Compound & Space group & Case & Functional & Remark & Result \\
\hline
cadmium(II) sulfide & F-43m & under [111] uniaxial tensile stress & HSE06 on r²SCAN geometries & on a coarse k-mesh that may miss the band edges & Eg at the highest stress reached with r2SCAN 1.29 eV \\
niobium trialuminide & I4/mmm & Si diffusing by the vacancy mechanism, on the Al sublattice, in a pair with one Al vacancy & RPBE on r²SCAN geometries & the same calculation in r2SCAN missed its lab check & Q at fixed vacancy concentration 0.78 eV \\
the aqueous oxidation of the Si-H bond of Si-H at a corner of a ten-atom cage cut from silicon and capped with H, as on a (111) face (a cluster model of silicon) by H2SO5 & - & 3 further explicit waters, etchant at 1 mol/L, its parts already together, one-step oxidation & ωB97M-V/C-PCM//B3LYP-D4 & this method missed its lab check & ΔGRC relative to isolated reactants (T = 25 °C) 32.4 kJ/mol; Gibbs energy ΔG of the post-reactive complex relative to the reactants at infinite separation (25 °C) -392.0 kJ/mol \\
Si vacancy near the interface of HfO2/SiO2 on Si0.5Ge0.5(001) pseudomorphically strained to Si & - & 7.4 Å into the Si0.5Ge0.5 from interface 1, the upper (001) face of Si0.5Ge0.5 against SiO2, at a site bonded to 4 Si, Fermi level at the VBM of Si0.5Ge0.5, against Si & DFT-HSE06 & one site in one model; the defect moves or rebonds away from this site; its rebonding leaves an atom further out short of a bond; not checked against measurements & formation energy (q = -2) 3.36 eV \\
hydroxylated monoclinic HfO2(-111), with 2.3 terminal OH and 2.3 bridging OH per nm² & - & reaction O-H* + GeI4 → O-GeI3* + HI (first ligand exchange), 1.31 nm² cell & transition-state theory on r²SCAN+rVV10 & this method missed its lab check on barriers; the products lie above the transition state; the saddle may be that of another motion & lg(r/s⁻¹) per vacant site for reaction from the gas phase at 400 °C and 1 Torr 4.0; log₁₀ of the barrier-crossing rate constant (s⁻¹) from an intermediate at 100 °C 9.2; log₁₀ of the barrier-crossing rate constant (s⁻¹) from an intermediate at 200 °C 10.0; log₁₀ of the barrier-crossing rate constant (s⁻¹) from an intermediate at 300 °C 10.4; log₁₀ of the barrier-crossing rate constant (s⁻¹) from an intermediate at 400 °C 10.8 \\
O dangling bond (backed by one Si) with added H near the interface of SiO2 on Si(001) under 1.5% biaxial tension & - & distance from interface 1 into the amorphous SiO2: 5.4 Å & DFT-r2SCAN & one site in one model; a lower structure may be missing; the same calculation in HSE06 missed its lab check & energy change on passivation, with atoms exchanged with H2 molecules and the Fermi level at the centre of the silicon band gap (negative if energy is released) -2.27 eV \\
the aqueous cleavage of the Si-H bond of SiH(SiH3)F-H (a cluster model of silicon) by HF & - & 3 further explicit waters, etchant at 1 mol/L, associative path & ωB97M-V/SMD//B3LYP-D4 & this method missed its lab check; the change with temperature is unreliable & overall free-energy barrier ΔG‡ (80 °C, largest climb from the reactants or any earlier minimum) 66.6 kJ/mol; log10 of the reaction rate per bond in 1/s from the Eyring equation at 80 °C with 1 M etchant 3.0 \\
amorphous In-Ga-Zn-O (In:Ga:Zn = 1:3:2) & - & O atom (bonded to 2 Ga and 1 Zn; 3.56 Å from the defect) at an O vacancy holding one H (charge +1; as H on metal; the missing O was bonded to 1 Ga and 3 Zn; nearest metals Zn at 1.9 Å, Zn at 1.9 Å, Ga at 2.4 Å, Zn at 3.0 Å and Ga at 3.4 Å) & DFT-r2SCAN & not checked against measurements; a learned potential made the glass; without the cell's charged background, about 0.2 eV higher per unit of positive charge; with the core hole its sign may differ & O 1s XPS binding energy shift (initial-state approximation) referenced to the mean of all O sites in the defect-free film 0.30 eV; O 1s binding energy shift without final-state effects, relative to the same atom in the absence of the defect 0.09 eV \\